Simulation summary

According to LAK on r²SCAN geometries, an O atom (bonded to 2 In and 1 Ga at 1.84 to 2.12 Å) in amorphous InGaZnO4 (a-InGaZnO4) (melt-quench model no. 8, without defects) (remark: such values missed their lab check; a learned potential made the glass) has a quadrupole coupling C_Q of ¹⁷O of 4.98 MHz.